Task: estimate the r2SCAN result for tetragonal Ga2HfSc2 (P4/mbm).
Answer: formation energy -0.51 eV atom⁻¹

Q: What does r2SCAN+rVV10 give for triclinic C4H7NO6P2S2 (P-1)?
A: The principal EFG component Vzz at the N site is 3.53 ×10²¹ V/m², the ηQ(N) is 0.51, the magnitude of the N quadrupole coupling constant is 1.74 MHz and the highest ν_NQR(N) is 1.53 MHz.

Task: estimate the r2SCAN result for Zn12InGa7 (R-3m).
Answer: bandwidth of hyperbolic dispersion 0.00 eV and mean ε2 over 800–2500 nm (interband only, no Drude term) 128

Task: estimate the r2SCAN result for rock-salt AmP.
Answer: first-neighbor distance r(Am–P) 2.89 Å

Q: What does r2SCAN give for tetragonal Ir3RuZr4 (I4/mmm)?
A: The DOS at EF with SOC is 0.57 per eV per atom and the cohesive energy including spin-orbit coupling is 6.77 eV atom⁻¹.

Task: estimate the r2SCAN result for hexagonal ZnCu3Zr2 (P6_3/mmc).
Answer: real part of the dielectric function at 633 nm -7.4 and imaginary permittivity ε″ at 633 nm 21

Task: estimate the r2SCAN result for monoclinic GaAgMg4 (C2/m).
Answer: mean Bader atomic volume of magnesium 12.3 Å3, mean Bader atomic volume of silver 35.1 Å3 and mean Bader atomic volume of gallium 34.3 Å3

Q: What does r2SCAN+rVV10 shifted to the HSE06 gap give for rhombohedral Sc3CeK3Se8 (R-3m)?
A: The static refractive index n(0) is 2.42, the ε_inf is 5.84, the real refractive index (589 nm) is 2.71, the optical birefringence (λ → ∞) is 0.274, the birefringence (λ = 589 nm) is 0.495 and the direct absorption onset at α = 1 μm⁻¹ is 2.38 eV.

Task: estimate the r2SCAN result for K2Na4Co2O5 (P42/mnm).
Answer: mean local plus induced spin moment per Co atom 2.87 μB

Q: What does r2SCAN give for orthorhombic Li2GeS3 (Cmc2_1)?
A: The energy separation between the two highest valence bands is 0.00 eV.

Q: What does r2SCAN+U shifted to the HSE06 gap give for trigonal NpFe2Ba3O9 (P-3m1)?
A: The direct absorption onset at α = 1 μm⁻¹ is 3.98 eV, the calculated onset energy in excess of the band gap Eg is 0.25 eV, the direct absorption onset at α = 10 μm⁻¹ is 4.27 eV, the α_dir(589 nm) is 0.00 per μm and the ideal solar cell efficiency for a 0.5 μm thick absorber with direct absorption only is 0.0 %.

Q: What does r2SCAN give for MgGa14Sn (Amm2)?
A: The DOS at EF with SOC is 0.38 per eV per atom.

Q: What does r2SCAN give for Mn2Rh9Pd (P4/mmm)?
A: The mean Bader atomic volume of manganese is 9.8 Å3, the mean Bader atomic volume of rhodium is 14.7 Å3 and the mean Bader atomic volume of palladium is 13.9 Å3.

Q: What does HSE06 give for triclinic LiCrPO5H (P-1)?
A: The calculated smallest direct gap is 4.83 eV.

Task: estimate the r2SCAN result for Cr2MnRuN (Amm2).
Answer: electron occupation of the 2p subshell per nitrogen atom 4.2 and centroid of the occupied N 2p PDOS (EF = 0) -6.21 eV

Task: estimate the r2SCAN result for cubic NpSrCs2O6 (Fm-3m).
Answer: electron occupation of the 5p subshell per cesium atom 5.9, centroid of the occupied Cs 5p PDOS (EF = 0) -6.47 eV, electron occupation of the 6d subshell per neptunium atom 1.8, centroid of the occupied Np 6d PDOS (EF = 0) -3.05 eV, electron occupation of the 5f subshell per neptunium atom 3.5 and centroid of the occupied Np 5f PDOS (EF = 0) -2.06 eV